Relaxed structures from a DFT study of interstitial H in amorphous In-Sn-Zn oxide (In:Sn:Zn = 4:1:1)

They can include metastable forms and reference structures, such as a clean host or a free molecule. Learned potentials proposed many of the starting structures, and made any amorphous part.

A periodic cell (HIn40O90Sn10Zn10, charge +1), relaxed in HSE06:
151
Lattice="12.444 0 0 0 12.444 0 0 0 12.444" pbc="T T T"
In 3.727 11.407 0.247
O 10.329 8.871 0.278
In 0.372 1.892 0.461
O 6.015 7.431 0.506
In 7.052 3.105 0.726
O 0.602 6.771 0.8
O 3.614 9.42 0.787
In 11.559 10.681 0.773
O 7.33 10.556 1.04
O 11.308 0.321 1.081
Zn 10.428 3.903 1.097
In 4.819 5.701 1.057
O 9.893 5.753 1.106
In 1.528 4.951 1.188
In 7.934 6.435 1.188
In 2.043 8.175 1.221
O 8.951 2.668 1.401
In 5.618 9.281 1.44
Zn 8.947 9.592 1.635
O 0.8 9.902 1.629
In 3.824 1.899 1.718
O 12.274 3.6 1.689
O 3.469 3.999 1.829
O 5.909 1.892 1.911
In 6.829 0.025 1.972
O 1.759 1.277 1.96
O 6.692 4.889 1.988
O 4.978 11.457 1.955
O 3.456 6.827 2.115
O 7.88 8.136 2.377
O 10.417 10.352 2.686
O 8.692 0.238 2.931
Zn 10.73 0.079 3.083
Zn 8.773 2.23 3.24
O 1.295 5.158 3.304
O 1.667 8.161 3.495
O 5.463 9.167 3.546
Sn 1.018 10.032 3.633
O 2.62 11.172 3.618
O 3.83 1.084 3.745
Sn 1.839 0.608 3.85
O 10.662 2.311 3.833
In 12.265 3.631 3.767
O 0.091 11.895 3.751
In 3.044 4.236 3.985
O 5.636 6.53 3.978
In 3.725 7.54 4.085
In 4.629 11.117 4.073
O 8.186 6.143 4.188
Sn 7.038 7.962 4.243
O 6.413 12.335 4.214
O 4.963 3.666 4.341
Sn 6.633 4.779 4.285
Zn 10.255 9.209 4.261
Zn 0.543 6.637 4.409
O 1.551 2.609 4.536
O 7.513 2.938 4.505
O 11.184 7.551 4.612
O 8.264 9.515 4.774
In 8.315 11.668 4.807
In 5.53 1.747 4.86
O 10.206 0.022 5.177
O 11.74 5.017 5.185
O 3.232 5.849 5.278
In 9.854 5.854 5.333
O 3.64 9.046 5.531
O 0.661 9.853 5.614
O 1.413 0.233 5.872
In 10.155 2.05 5.862
In 11.855 11.505 6.085
O 10.497 9.826 6.208
O 4.68 11.573 6.156
O 6.488 8.057 6.272
O 9.56 4.036 6.448
O 6.764 4.968 6.364
O 1.131 7.069 6.377
O 3.433 1.922 6.618
Sn 1.459 2.209 6.646
O 11.956 2.357 6.704
In 11.613 8.071 6.686
Zn 5.112 9.464 6.685
O 9.459 7.369 6.781
O 6.122 1.779 6.883
In 2.121 8.867 6.941
O 8.028 11.412 6.926
In 8.493 9.285 7.032
In 7.72 3.324 7.247
O 1.376 4.125 7.182
Zn 11.764 4.369 7.19
Sn 2.53 5.727 7.18
In 3.029 12.257 7.269
In 5.608 6.361 7.418
O 8.882 1.547 7.458
O 4.226 4.759 7.681
In 6.161 12.231 7.703
O 3.596 7.367 7.904
O 11.426 6.177 8.034
O 11.273 12.232 7.95
In 4.56 2.767 8.174
O 5.807 10.241 8.27
O 2.613 10.414 8.287
O 1.542 1.058 8.418
O 0.336 8.809 8.352
Sn 9.303 12.268 8.476
In 9.472 6.672 8.757
O 7.87 8.1 8.768
O 4.357 0.367 8.905
O 9.502 10.309 8.946
O 6.52 3.123 9.14
O 11.904 3.3 9.207
O 8.795 4.784 9.184
O 1.829 5.779 9.242
In 12.011 1.185 9.302
H 7.99 8.832 9.411
O 5.966 6.124 9.497
In 0.109 7.035 9.606
O 7.465 12.361 9.56
In 4.382 10.454 9.719
O 3.172 2.979 9.832
O 9.945 1.077 10.02
In 1.148 10.028 9.961
In 1.152 4.014 10.133
Zn 7.55 1.723 10.242
In 3.294 7.046 10.2
O 10.558 7.767 10.272
In 2.732 0.94 10.358
In 10.291 3.877 10.416
Sn 7.047 4.694 10.388
O 4.67 8.514 10.414
In 6.519 7.751 10.846
O 1.553 8.14 10.77
Sn 10.027 9.659 10.77
O 2.669 11.228 10.823
O 11.747 5.44 10.941
O 0.738 1.072 11.025
O 7.901 9.361 10.989
O 11.898 10.436 11.077
O 8.232 3.268 11.266
Zn 3.749 3.878 11.438
O 5.452 11.068 11.432
O 7.873 6.206 11.478
Sn 7.404 11.276 11.489
O 9.441 11.34 11.813
O 5.675 4.12 11.897
O 3.442 5.772 11.853
O 10.954 2.72 11.995
O 1.707 3.555 12.07
O 7.545 0.748 12.262
O 3.67 1.007 12.284
In 9.712 1.035 12.27
In 11.148 6.908 12.404

A periodic cell (HIn40O90Sn10Zn10, charge +1), relaxed in r2SCAN:
151
Lattice="12.444 0 0 0 12.444 0 0 0 12.444" pbc="T T T"
O 5.993 7.405 0.324
O 10.302 8.848 0.281
In 3.689 11.428 0.285
In 0.365 1.882 0.465
O 3.65 9.387 0.675
In 11.544 10.672 0.747
In 7.062 3.077 0.783
O 0.592 6.78 0.803
O 11.313 0.326 1.087
Zn 10.444 3.909 1.093
In 4.843 5.68 1.079
O 9.902 5.748 1.13
In 7.937 6.428 1.118
O 7.355 10.571 1.072
In 1.57 4.968 1.155
In 2.05 8.185 1.179
O 8.987 2.654 1.41
In 5.657 9.24 1.37
O 0.834 9.938 1.587
In 3.855 1.878 1.737
O 12.295 3.615 1.662
Zn 8.957 9.573 1.667
O 1.788 1.235 1.929
O 3.493 3.98 1.851
O 4.958 11.493 1.948
In 6.848 0.011 2.004
O 5.94 1.903 2.046
O 6.721 4.902 2.001
O 3.494 6.861 2.101
O 7.768 8.147 2.273
O 10.443 10.344 2.677
O 8.726 0.256 2.941
Zn 10.742 0.098 3.077
Zn 8.797 2.243 3.253
O 1.316 5.189 3.281
O 1.657 8.159 3.479
O 5.429 9.174 3.493
Sn 0.986 10.027 3.621
O 2.604 11.169 3.595
In 12.277 3.685 3.743
O 0.075 11.905 3.749
Sn 1.832 0.612 3.844
O 3.838 1.084 3.777
O 10.693 2.339 3.814
In 3.062 4.248 3.99
O 5.651 6.553 4.001
In 3.74 7.584 4.066
In 4.616 11.126 4.061
O 8.223 6.204 4.186
Sn 7.047 8.011 4.206
O 6.436 12.311 4.232
Sn 6.673 4.826 4.342
Zn 10.269 9.24 4.295
O 4.994 3.712 4.404
O 1.551 2.625 4.525
O 7.567 2.973 4.528
Zn 0.589 6.647 4.46
O 11.215 7.582 4.64
O 8.299 9.527 4.674
In 5.599 1.772 4.812
In 8.361 11.639 4.818
O 10.218 0.074 5.185
O 11.788 5.048 5.207
O 3.19 5.899 5.242
In 9.892 5.917 5.354
O 3.622 9.106 5.506
O 0.672 9.864 5.63
In 10.149 2.096 5.846
O 1.398 0.252 5.873
In 11.855 11.532 6.089
O 6.501 8.194 6.228
O 10.473 9.901 6.195
O 4.676 11.597 6.162
O 6.866 5.044 6.426
O 1.145 7.097 6.439
O 9.613 4.082 6.469
O 3.435 1.941 6.628
Sn 1.457 2.248 6.639
In 11.583 8.162 6.72
Zn 5.08 9.534 6.652
O 11.947 2.34 6.754
O 9.456 7.465 6.813
O 6.135 1.831 6.873
O 8.007 11.395 6.925
In 2.131 8.898 6.958
O 1.407 4.164 7.183
Zn 11.772 4.387 7.204
Sn 2.604 5.771 7.177
In 8.279 9.224 7.224
In 7.773 3.367 7.329
In 3.009 12.286 7.255
O 8.88 1.543 7.453
O 4.328 4.838 7.623
In 5.814 6.462 7.577
In 6.175 12.277 7.654
O 3.693 7.438 7.929
O 11.389 6.17 8.04
O 11.268 12.174 8.006
In 4.565 2.844 8.145
O 5.823 10.237 8.264
O 2.627 10.449 8.31
O 1.54 1.08 8.425
O 0.334 8.835 8.392
Sn 9.285 12.238 8.466
In 9.392 6.607 8.737
O 7.511 7.62 8.683
O 4.362 0.349 8.923
O 9.41 10.231 8.909
O 8.69 4.678 9.136
O 6.465 3.087 9.19
O 11.875 3.326 9.192
O 1.857 5.79 9.234
H 4.713 8.388 9.161
In 11.981 1.21 9.274
In 0.105 7.039 9.596
O 7.438 12.345 9.567
In 4.399 10.707 9.707
O 3.171 3.023 9.814
O 5.61 6.028 9.776
O 9.886 1.113 10.011
In 1.17 10.024 9.994
In 1.124 4.035 10.14
O 4.689 8.556 10.127
O 10.506 7.716 10.249
Zn 7.568 1.703 10.255
In 3.334 6.903 10.3
In 2.688 0.997 10.363
In 10.238 3.866 10.407
Sn 6.946 4.648 10.449
In 6.689 7.747 10.689
Sn 9.976 9.61 10.749
O 1.624 8.118 10.795
O 11.774 5.422 10.937
O 2.65 11.28 10.858
O 0.689 1.042 11.02
O 7.919 9.359 11.063
O 11.872 10.376 11.06
O 8.191 3.249 11.306
O 7.961 6.134 11.416
Zn 3.72 3.771 11.52
O 5.451 10.99 11.488
Sn 7.41 11.273 11.514
O 9.46 11.356 11.781
O 10.951 2.732 11.984
O 5.619 4.065 11.991
O 3.321 5.694 11.979
O 1.712 3.491 12.066
O 7.518 0.75 12.297
In 9.707 1.043 12.283
O 3.732 1.054 12.252
In 11.145 6.898 12.397

A periodic cell (HIn40O90Sn10Zn10, charge +1), relaxed in HSE06:
151
Lattice="12.444 0 0 0 12.444 0 0 0 12.444" pbc="T T T"
O 6.001 7.43 0.335
O 10.323 8.839 0.266
In 3.722 11.409 0.262
In 0.356 1.88 0.468
O 3.643 9.39 0.708
In 11.56 10.652 0.741
In 7.056 3.115 0.796
O 0.626 6.782 0.782
O 11.308 0.304 1.067
Zn 10.427 3.901 1.1
In 4.843 5.703 1.059
O 9.904 5.754 1.108
In 7.94 6.434 1.122
O 7.339 10.561 1.058
In 1.544 4.95 1.158
In 2.062 8.179 1.257
O 8.962 2.655 1.411
In 5.649 9.237 1.396
Zn 8.953 9.57 1.646
O 0.825 9.922 1.62
In 3.839 1.885 1.726
O 12.282 3.604 1.67
O 3.479 3.987 1.835
O 4.971 11.487 1.943
In 6.849 0.015 1.984
O 1.77 1.27 1.953
O 5.924 1.89 1.977
O 6.706 4.934 1.992
O 3.53 6.873 2.128
O 7.789 8.132 2.295
O 10.444 10.336 2.658
O 8.707 0.244 2.943
Zn 10.727 0.035 3.062
Zn 8.802 2.233 3.256
O 1.307 5.182 3.273
O 1.674 8.176 3.498
O 5.445 9.187 3.513
Sn 1.019 10.048 3.637
O 2.62 11.196 3.617
O 3.838 1.112 3.766
O 10.674 2.374 3.843
In 12.278 3.676 3.752
O 0.091 11.908 3.752
Sn 1.838 0.631 3.853
In 3.055 4.25 3.972
O 5.662 6.567 4.05
In 4.635 11.151 4.049
In 3.752 7.569 4.097
O 8.213 6.203 4.227
Sn 7.057 8.017 4.221
O 6.432 12.341 4.23
Zn 10.26 9.239 4.293
O 4.985 3.725 4.391
Sn 6.664 4.836 4.369
O 1.555 2.634 4.536
O 7.533 2.985 4.497
Zn 0.585 6.644 4.471
O 11.211 7.582 4.658
O 8.294 9.543 4.666
In 5.598 1.793 4.811
In 8.345 11.646 4.827
O 10.209 0.074 5.171
O 11.772 5.051 5.191
O 3.167 5.883 5.239
In 9.888 5.916 5.372
O 3.614 9.071 5.528
O 0.678 9.883 5.625
O 1.402 0.268 5.872
In 10.162 2.092 5.862
In 11.843 11.533 6.079
O 6.521 8.199 6.241
O 10.483 9.905 6.187
O 4.667 11.59 6.152
O 6.848 5.024 6.445
O 9.588 4.075 6.461
O 1.15 7.093 6.453
Zn 5.085 9.532 6.64
O 3.427 1.938 6.655
Sn 1.459 2.247 6.651
O 11.96 2.381 6.731
In 11.575 8.171 6.717
O 9.465 7.474 6.827
O 6.124 1.823 6.872
O 8.002 11.391 6.93
In 2.117 8.896 6.956
O 1.425 4.162 7.186
Zn 11.796 4.401 7.185
Sn 2.609 5.769 7.177
In 8.283 9.225 7.245
In 7.773 3.357 7.335
In 3.007 12.285 7.253
O 8.878 1.542 7.447
O 4.325 4.842 7.626
In 5.826 6.454 7.594
In 6.166 12.271 7.651
O 3.69 7.42 7.944
O 11.383 6.165 8.035
O 11.253 12.213 7.973
In 4.566 2.857 8.142
O 5.806 10.246 8.259
O 2.612 10.446 8.296
O 1.53 1.075 8.427
O 0.317 8.836 8.373
Sn 9.281 12.246 8.468
In 9.399 6.612 8.743
O 7.53 7.627 8.691
O 4.35 0.328 8.919
O 9.418 10.248 8.912
O 6.471 3.098 9.181
O 11.889 3.3 9.216
O 8.72 4.688 9.168
O 1.851 5.777 9.233
H 4.722 8.374 9.161
In 11.987 1.189 9.296
In 0.099 7.033 9.572
O 7.442 12.345 9.558
In 4.389 10.696 9.693
O 3.18 3.005 9.819
O 5.659 6.019 9.757
O 9.913 1.074 10.012
In 1.167 10.016 9.978
In 1.134 4.026 10.128
O 4.697 8.541 10.123
O 10.512 7.727 10.233
Zn 7.517 1.691 10.282
In 3.307 6.923 10.282
In 2.69 0.984 10.363
In 10.259 3.867 10.414
Sn 6.967 4.645 10.452
In 6.696 7.738 10.694
O 1.605 8.113 10.732
Sn 9.984 9.609 10.742
O 2.653 11.259 10.845
O 11.761 5.434 10.93
O 0.703 1.05 11.031
O 7.927 9.351 11.046
O 11.88 10.37 11.055
O 8.18 3.239 11.308
O 7.941 6.133 11.437
Zn 3.723 3.809 11.5
O 5.458 10.998 11.455
Sn 7.416 11.251 11.504
O 9.458 11.331 11.779
O 10.934 2.719 11.989
O 5.628 4.077 11.981
O 3.352 5.723 11.954
O 1.699 3.516 12.056
O 7.536 0.717 12.277
O 3.692 1.022 12.268
In 9.707 1.022 12.265
In 11.165 6.896 12.399

A periodic cell (HIn40O90Sn10Zn10, charge +1), relaxed in r2SCAN:
151
Lattice="12.444 0 0 0 12.444 0 0 0 12.444" pbc="T T T"
O 10.265 8.907 0.249
In 3.702 11.44 0.273
In 0.388 1.904 0.439
O 6.022 7.387 0.423
In 7.056 3.028 0.757
O 0.558 6.788 0.836
O 3.619 9.434 0.766
In 11.549 10.7 0.804
O 7.349 10.529 0.984
O 11.299 0.341 1.088
Zn 10.453 3.931 1.091
In 1.573 4.986 1.143
In 4.831 5.668 1.078
O 9.895 5.766 1.128
In 2.038 8.182 1.135
In 7.921 6.408 1.155
O 8.992 2.696 1.435
In 5.628 9.248 1.375
O 0.812 9.914 1.604
In 3.849 1.885 1.741
O 12.296 3.618 1.654
Zn 8.944 9.592 1.675
O 1.771 1.251 1.94
O 3.488 3.983 1.85
O 6.709 4.864 2.008
O 4.986 11.471 1.955
In 6.853 12.441 2.027
O 5.933 1.896 2.072
O 3.455 6.843 2.08
O 7.824 8.146 2.308
O 10.417 10.346 2.694
O 8.729 0.26 2.962
Zn 10.753 0.155 3.106
Zn 8.785 2.261 3.267
O 1.304 5.177 3.277
O 1.652 8.143 3.485
O 5.44 9.163 3.494
Sn 0.999 10.01 3.629
O 2.606 11.163 3.594
In 12.275 3.675 3.732
O 0.07 11.89 3.744
Sn 1.827 0.601 3.846
O 3.826 1.072 3.773
O 10.702 2.304 3.822
In 3.051 4.24 3.986
O 5.635 6.543 3.955
In 3.725 7.572 4.049
In 4.614 11.095 4.078
O 8.213 6.181 4.171
Sn 7.039 7.991 4.201
O 6.432 12.292 4.24
Sn 6.649 4.816 4.319
Zn 10.266 9.225 4.299
O 4.979 3.694 4.406
O 1.538 2.615 4.539
Zn 0.583 6.638 4.451
O 7.562 2.968 4.565
O 11.202 7.562 4.639
O 8.287 9.516 4.726
In 5.576 1.75 4.812
In 8.361 11.644 4.825
O 10.222 0.063 5.224
O 11.78 5.018 5.218
O 3.167 5.892 5.231
In 9.881 5.896 5.344
O 3.632 9.092 5.501
O 0.671 9.848 5.633
O 1.397 0.233 5.877
In 10.166 2.088 5.866
In 11.867 11.511 6.102
O 6.485 8.157 6.217
O 10.473 9.876 6.211
O 4.68 11.56 6.176
O 6.842 5.073 6.402
O 1.117 7.077 6.433
O 9.608 4.066 6.461
O 3.44 1.92 6.621
Sn 1.463 2.23 6.644
In 11.581 8.125 6.73
Zn 5.072 9.496 6.695
O 11.948 2.305 6.812
O 9.443 7.433 6.802
O 6.134 1.799 6.861
In 2.132 8.866 6.949
O 8.014 11.398 6.929
In 8.284 9.204 7.117
In 7.741 3.372 7.237
O 1.399 4.141 7.225
Zn 11.769 4.389 7.227
Sn 2.594 5.756 7.173
In 3.016 12.258 7.27
O 8.882 1.555 7.484
O 4.315 4.811 7.59
In 5.774 6.478 7.589
In 6.152 12.253 7.693
O 3.655 7.414 7.904
O 11.286 12.138 8.033
In 4.584 2.83 8.129
O 11.369 6.177 8.063
O 5.891 10.209 8.275
O 2.631 10.407 8.302
O 1.549 1.066 8.422
O 0.321 8.83 8.403
Sn 9.298 12.216 8.431
O 7.514 7.692 8.722
In 9.364 6.656 8.764
O 4.361 0.289 8.919
O 9.385 10.215 8.917
O 6.529 3.1 9.123
O 11.895 3.352 9.211
O 8.734 4.71 9.156
O 1.861 5.807 9.241
In 11.989 1.231 9.258
In 0.104 7.03 9.614
O 7.463 12.378 9.568
O 5.635 5.947 9.715
In 4.402 10.476 9.712
O 3.208 2.993 9.807
H 7.742 9.532 9.818
O 9.883 1.104 9.997
Zn 7.81 1.791 10.024
In 1.181 10.022 9.992
In 1.203 4.005 10.088
In 3.344 7.004 10.242
In 2.734 0.948 10.345
O 10.506 7.774 10.259
In 10.289 3.949 10.431
Sn 6.991 4.63 10.432
O 4.661 8.542 10.44
In 6.512 7.663 10.721
Sn 10.083 9.687 10.736
O 1.565 8.129 10.841
O 7.779 9.446 10.795
O 2.666 11.25 10.847
O 0.719 1.073 10.997
O 11.755 5.47 10.967
O 11.913 10.47 11.093
O 8.235 3.234 11.291
O 7.92 6.164 11.427
O 5.433 11.112 11.447
Zn 3.746 3.822 11.479
Sn 7.363 11.414 11.511
O 9.403 11.364 11.723
O 3.351 5.723 11.933
O 10.96 2.743 11.979
O 1.723 3.523 12.049
O 5.649 4.054 11.969
O 3.706 1.056 12.271
In 9.709 1.078 12.295
O 7.552 0.785 12.424
In 11.127 6.938 12.41

A periodic cell (HIn40O90Sn10Zn10, charge +1), relaxed in HSE06:
151
Lattice="12.444 0 0 0 12.444 0 0 0 12.444" pbc="T T T"
O 10.289 8.911 0.24
In 3.731 11.403 0.254
In 0.379 1.908 0.422
O 6.024 7.407 0.433
In 7.043 3.048 0.754
O 0.591 6.796 0.816
O 3.619 9.418 0.79
In 11.569 10.686 0.805
O 7.334 10.521 0.976
O 11.288 0.32 1.073
Zn 10.428 3.928 1.093
In 1.534 4.959 1.097
In 4.83 5.686 1.066
O 9.888 5.779 1.138
In 7.914 6.413 1.162
In 2.054 8.169 1.247
O 8.96 2.706 1.44
In 5.628 9.239 1.408
O 12.281 3.609 1.644
O 0.808 9.904 1.643
In 3.827 1.88 1.729
Zn 8.94 9.593 1.662
O 3.463 3.979 1.804
In 6.848 0.001 2.011
O 1.741 1.299 1.966
O 5.91 1.885 2.013
O 6.688 4.889 2.007
O 4.993 11.462 1.954
O 3.504 6.852 2.129
O 7.838 8.136 2.331
O 10.42 10.34 2.686
O 8.707 0.252 2.971
Zn 10.74 0.111 3.098
O 1.292 5.17 3.239
Zn 8.786 2.256 3.272
O 1.67 8.164 3.508
O 5.463 9.178 3.519
O 2.619 11.195 3.618
In 12.277 3.666 3.725
Sn 1.03 10.037 3.651
O 3.815 1.107 3.762
O 10.693 2.319 3.838
O 0.087 11.898 3.752
Sn 1.825 0.626 3.855
In 3.042 4.247 3.937
O 5.645 6.56 4.013
In 3.739 7.552 4.096
In 4.629 11.111 4.072
O 8.205 6.18 4.205
Sn 7.052 7.997 4.219
O 6.422 12.319 4.236
Sn 6.639 4.826 4.331
Zn 10.265 9.223 4.306
O 4.966 3.709 4.373
O 7.528 2.978 4.546
Zn 0.583 6.628 4.452
O 1.541 2.636 4.555
O 11.203 7.558 4.657
O 8.288 9.528 4.734
In 5.566 1.772 4.8
In 8.341 11.653 4.833
O 10.216 0.054 5.216
O 11.777 5.016 5.199
O 3.126 5.86 5.225
In 9.882 5.893 5.353
O 3.62 9.069 5.516
O 0.676 9.867 5.631
O 1.394 0.254 5.881
In 10.184 2.077 5.874
In 11.853 11.502 6.102
O 6.506 8.159 6.231
O 10.485 9.864 6.223
O 4.665 11.558 6.166
O 9.584 4.056 6.436
O 6.816 5.054 6.407
O 1.124 7.069 6.441
O 3.429 1.918 6.647
Sn 1.463 2.232 6.655
In 11.581 8.112 6.737
Zn 5.075 9.489 6.686
O 6.12 1.788 6.849
O 11.961 2.375 6.775
O 9.457 7.426 6.814
O 8.006 11.395 6.931
In 2.12 8.861 6.954
In 8.306 9.202 7.122
In 7.734 3.355 7.205
Zn 11.779 4.4 7.211
Sn 2.601 5.76 7.177
O 1.434 4.122 7.325
In 3.01 12.259 7.268
O 8.879 1.552 7.466
O 4.311 4.816 7.597
In 5.784 6.474 7.596
In 6.137 12.245 7.689
O 3.66 7.405 7.893
O 11.267 12.189 8.001
In 4.603 2.845 8.112
O 11.375 6.167 8.067
O 5.869 10.221 8.268
O 2.613 10.409 8.288
O 1.532 1.086 8.436
O 0.317 8.818 8.389
Sn 9.287 12.225 8.425
O 7.54 7.716 8.728
In 9.375 6.67 8.779
O 4.343 0.261 8.914
O 9.387 10.243 8.923
O 6.558 3.121 9.093
O 8.779 4.734 9.202
O 1.872 5.814 9.249
In 11.985 1.205 9.305
O 11.914 3.321 9.25
In 0.094 7.014 9.619
O 7.458 12.385 9.56
O 5.692 5.944 9.692
In 4.397 10.463 9.7
O 3.263 2.954 9.812
H 7.756 9.509 9.816
In 1.3 3.937 9.944
O 9.884 1.076 9.994
Zn 7.814 1.797 10.013
In 1.175 10.008 9.98
O 10.507 7.813 10.228
In 2.742 0.914 10.349
In 3.317 7.029 10.258
In 10.326 3.969 10.449
Sn 7.021 4.632 10.429
O 4.668 8.528 10.418
In 6.515 7.66 10.722
Sn 10.094 9.7 10.728
O 1.546 8.123 10.789
O 7.779 9.442 10.791
O 2.674 11.216 10.837
O 0.733 1.033 11.015
O 11.683 5.526 10.986
O 11.921 10.471 11.09
O 8.224 3.226 11.293
O 5.439 11.117 11.418
Zn 3.747 3.846 11.48
O 7.897 6.167 11.452
Sn 7.365 11.401 11.5
O 9.394 11.348 11.716
O 3.375 5.745 11.931
O 10.936 2.722 11.984
O 1.69 3.546 11.973
O 5.661 4.065 11.953
O 3.659 1.008 12.291
In 9.698 1.061 12.294
O 7.566 0.755 12.424
In 11.132 6.951 12.442

A periodic cell (HIn40O90Sn10Zn10, charge -1), relaxed in r2SCAN:
151
Lattice="12.444 0 0 0 12.444 0 0 0 12.444" pbc="T T T"
O 10.326 8.914 0.312
In 3.776 11.494 0.285
In 0.36 1.944 0.427
O 6.087 7.399 0.415
In 7.09 3.071 0.698
O 3.697 9.479 0.737
In 11.549 10.744 0.713
O 9.845 5.791 0.907
In 2.075 8.248 0.87
Zn 10.431 3.953 1.006
In 4.808 5.748 1.049
O 0.551 6.869 1.002
O 11.292 0.385 1.051
O 7.37 10.623 1.088
In 1.589 5.059 1.166
In 7.928 6.471 1.302
O 9.022 2.673 1.366
In 5.69 9.27 1.394
O 0.839 9.948 1.51
O 12.258 3.705 1.631
In 3.838 1.972 1.731
Zn 8.991 9.655 1.672
O 1.754 1.301 1.905
O 5.929 1.911 1.91
O 3.511 4.067 1.886
O 6.765 4.836 1.98
O 3.426 6.947 2.001
O 4.976 11.456 2.017
In 6.808 0.041 2.078
O 7.827 8.247 2.334
O 10.474 10.365 2.723
O 8.712 0.253 2.968
Zn 10.729 0.095 3.069
Zn 8.835 2.245 3.213
O 1.351 5.197 3.309
O 1.665 8.183 3.527
O 5.459 9.132 3.51
Sn 0.991 10.033 3.538
O 2.611 11.175 3.582
O 3.767 1.122 3.697
In 12.292 3.699 3.704
O 0.082 11.912 3.679
Sn 1.808 0.612 3.799
O 10.745 2.301 3.816
O 5.662 6.527 3.782
In 3.093 4.263 4.026
O 8.256 6.181 4.015
In 3.737 7.635 3.981
Sn 6.648 4.737 4.144
Sn 7.055 7.958 4.236
In 4.604 11.001 4.176
O 5.005 3.563 4.348
Zn 10.248 9.245 4.333
O 6.401 12.307 4.258
Zn 0.571 6.691 4.399
O 1.545 2.634 4.5
O 7.715 3.008 4.545
O 11.175 7.573 4.633
O 8.278 9.509 4.779
In 8.319 11.659 4.86
In 5.263 1.598 5.083
O 10.229 0.031 5.186
O 11.772 5.057 5.158
O 3.331 5.956 5.212
In 9.848 5.872 5.294
O 3.709 9.233 5.482
O 0.655 9.903 5.564
O 1.397 0.29 5.848
In 10.21 2.09 5.844
O 6.831 5.026 6.121
In 11.84 11.487 6.101
O 4.64 11.987 6.092
O 6.562 8.007 6.26
O 10.476 9.804 6.28
O 1.174 7.126 6.359
O 9.673 4.116 6.528
O 3.47 2.035 6.576
Sn 1.477 2.289 6.595
In 11.573 8.037 6.749
O 11.977 2.416 6.784
O 9.438 7.303 6.853
In 2.089 8.965 6.875
Zn 4.985 8.986 6.932
O 6.144 1.875 6.996
In 7.739 3.346 7.007
O 1.525 4.239 7.035
O 8.009 11.385 6.96
Sn 2.706 5.871 7.137
Zn 11.885 4.452 7.173
In 8.374 9.172 7.241
In 2.97 12.29 7.289
O 8.9 1.551 7.396
O 4.42 4.914 7.663
In 6.15 6.264 7.653
In 6.147 12.227 7.705
O 3.657 7.612 7.824
O 11.499 6.199 8.036
O 11.304 12.223 7.968
In 4.487 2.887 8.181
O 5.743 10.205 8.176
O 2.564 10.468 8.291
O 1.583 1.141 8.385
O 0.354 8.842 8.397
Sn 9.309 12.267 8.465
O 7.639 4.84 8.617
In 9.38 6.284 8.737
O 7.623 7.641 8.753
O 4.322 0.282 8.935
O 9.438 10.249 8.922
In 12.022 1.296 9.249
O 12.065 3.41 9.2
O 1.965 5.91 9.162
O 5.946 2.827 9.631
In 0.175 7.096 9.618
O 7.47 12.334 9.558
In 4.386 10.555 9.724
O 3.094 3.063 9.839
O 5.498 6.121 9.865
O 10.006 1.043 9.979
In 1.175 10.07 9.995
In 1.254 4.176 10.199
In 3.448 7.028 10.225
O 10.552 7.685 10.326
In 2.716 0.99 10.365
Zn 7.285 1.648 10.355
In 10.442 4.158 10.357
Sn 6.665 4.548 10.385
O 4.671 8.643 10.454
In 6.584 7.862 10.635
Sn 9.989 9.594 10.744
O 1.649 8.204 10.932
O 2.672 11.285 10.878
O 0.713 1.031 11.009
O 12.152 5.545 11.037
O 11.875 10.396 11.041
O 7.935 9.353 11.11
O 8.057 3.299 11.203
H 8.728 5.865 11.246
O 5.489 11.152 11.444
O 7.8 6.071 11.461
Sn 7.45 11.285 11.534
Zn 3.693 3.774 11.568
O 9.491 11.357 11.788
O 10.974 2.816 11.887
O 3.236 5.758 11.936
O 1.749 3.504 12.146
O 5.522 4.163 12.097
In 9.742 1.101 12.153
O 7.571 0.781 12.256
O 3.736 1.11 12.26
In 11.236 7.001 12.406
